Computed values

We ran PBE0 on wurtzite-derived ZnSiN₂ and found that its theoretical bandgap is 5.56 eV.

When chalcopyrite CuAlSe₂ in I4̄2d (using the r²SCAN-relaxed structure) is calculated with B3LYP, the theoretical bandgap is 2.60 eV. As measured, it has a band gap of 2.67 eV (direct).

We ran SCAN on KH in Fm3̄m and found that its theoretical bandgap is 3.86 eV.

When NaCl-type BaO is calculated with HSE06, the theoretical bandgap is 3.30 eV. When it is measured, the band gap is 4.2 eV (single crystal).